{"formula": "As2 Cu2 Li1 Na1 Rb2", "sg": "Pm, monoclinic", "xc": "PBEsol", "S-wave velocity of the polycrystalline material [km s⁻¹]": 1.669, "ΘD (elastic) [K]": 186.3}
{"formula": "Ca2GaAl2", "sg": "C2/m", "case": "(010) surface, 4.5 Å film", "xc": "PBEsol", "surface formation energy [J m-2]": 0.9}
{"formula": "C4 Mo1 Ta2 W1", "sg": "P3m1, trigonal", "case": "Ta(W)[0] defect, 32 atoms/cell", "xc": "r2SCAN", "mean outward NN displacement Δr around the defect [Å]": 0.036, "displacement d_max of the most displaced host atom [Å]": 0.039}
{"formula": "Mg1 Pd1 Zr1", "sg": "P31m, trigonal", "xc": "PBEsol", "electronic density of states near the Fermi level (within about 0.4 eV) [states/eV per atom]": 0.857}
{"formula": "(11-20) C1 N3 Nb2 Zr2 surface", "sg": "R3m, rhombohedral", "case": "film 7.9 angstroms in thickness", "xc": "PBEsol", "surface formation energy [J m-2]": 2.9}
{"formula": "Ag1 Cd2 F12 K1 La2", "sg": "P-6, hexagonal", "xc": "PET-MAD-S 1.6 (machine-learned potential)", "ΘD (elastic) [K]": 287.8}
{"formula": "B4 Mn2 V1", "sg": "P1, triclinic", "xc": "r2SCAN", "average nearest-neighbor distance around V (CN = 7) [Å]": 2.247}
{"formula": "(110) Bi1 Na2 Rb1 surface", "sg": "Fm-3m, cubic", "case": "film 16.9 angstroms in thickness", "xc": "r2SCAN", "electron affinity χ [eV]": 2.4}
{"formula": "Co1 Ir1 Ta4", "sg": "P4/mcc, tetragonal", "case": "Co(Ir)[0] defect, 24 atoms/cell", "xc": "N12", "electronic density of states near the Fermi level (within about 0.4 eV) [states/eV per atom]": 0.924}
{"formula": "Ti3AuAl2", "sg": "Cmmm", "case": "(100) surface, 7.8 Å film", "xc": "SCAN+rVV10", "calculated energy gap [eV]": 0.0}
{"formula": "(110) Ge2 La3 Ni3 surface", "sg": "Cmcm, orthorhombic", "case": "film 7.8 angstroms in thickness", "xc": "HISS", "calculated energy gap [eV]": 0.0}
{"formula": "(11-20) As1 Pt1 Sr1 surface", "sg": "P-6m2, hexagonal", "case": "film 10.6 angstroms in thickness", "xc": "r2SCAN", "electronic density of states near the Fermi level (within about 0.2 eV) [states/eV per atom]": 0.447}
{"formula": "(110) A15 tungsten surface", "case": "film 15.1 angstroms in thickness", "xc": "rev-vdW-DF2", "remark": "doubtful: it includes the strain energy of another functional's geometry", "surface formation energy [J m-2]": 4.0, "measured": "W (bcc, Im-3m): mean surface energy = 2.8 J/m²"}
{"formula": "(110) Co1 Ge1 Ru1 Ti1 surface", "sg": "F-43m, cubic", "case": "film 8.4 angstroms in thickness", "xc": "r2SCAN", "remark": "doubtful: it includes the strain energy of another functional's geometry", "surface formation energy [J m-2]": 2.0}
{"formula": "(110) Cu1 Hf5 Rh4 surface", "sg": "P4/mmm, tetragonal", "case": "film 6.9 angstroms in thickness", "xc": "optB88-vdW", "vacuum work function [eV]": 4.4}
{"formula": "Cu2ZrS3", "sg": "P21/m", "xc": "HSE06+D3", "unit-cell parameter a [Å]": 6.629, "b lattice parameter [Å]": 3.643, "c [Å]": 9.640, "density [g cm⁻³]": 4.518, "nearest-neighbor distance averaged over all atoms [Å]": 2.337, "∠(a, c) of the conventional cell [degrees]": 96.76}